Zn(acac) adsorbed on Pt(111), acac: acetylacetonate
functional: rev-vdW-DF2
remark: this method missed its lab check
E_f (vs. Zn(s), CH4(g), H2O(g), H2(g)): 3.19 eV

gaseous SiH2(CO)⁻, doublet, anion of: carbonyldihydridosilicon
functional: ωB97X-D3(BJ)
shortest centre–ligand Si–H bond distance: 1.522 Å
center-to-ligand d_max(Si–H): 1.534 Å
interatomic distance d(Si-C): 1.944 Å
C-Si-H bond angle (min.): 96 degrees
largest ∠C–Si–H: 98 degrees
hydrogen–silicon–hydrogen angle: 97 degrees

In-Ga-Zn oxide (amorphous, 2:1:2 metal atomic ratio), O atom (bonded to 2 In, 1 Ga and 1 Zn; 3.40 Å from the defect) at interstitial H (charge -1; as a hydroxyl; nearest metals Ga at 2.3 Å, In at 2.4 Å, Zn at 2.7 Å, In at 2.7 Å and Zn at 2.8 Å)
functional: LAK on r2SCAN geometries
remark: such values missed their lab check; a learned potential made the glass; it may ionize in a larger cell; metals trap two of the electrons, and in HSE06 such forms are almost never as stable as charge +1; the sign means little, as η is near 1
C_Q(¹⁷O): -1.02 MHz

diamond (C), complex formed by a C interstitial and a C interstitial, ground-state configuration in each charge state
functional: DD-r2SCAN
lowest eigenvalue of the elastic dipole tensor in charge state +1, with the Fermi level at the VBM (positive for lattice expansion): 19.1 eV
second-largest principal value of the elastic dipole tensor P_ij at q = +1 with the Fermi level at the valence band edge (positive sign for expansion): 22.5 eV
largest principal value of the elastic dipole tensor in charge state +1 with the Fermi level at the VBM (positive for lattice expansion): 124.2 eV